DFT results

When In5AlAs4Sb2 (P3m1) is calculated with SG4, the formation energy is -0.1 eV/atom. When TaZrK2O6 (Fm-3m) (+2.25% (001) biaxial strain) is calculated with r2SCAN, the volume is 14 Å³/atom.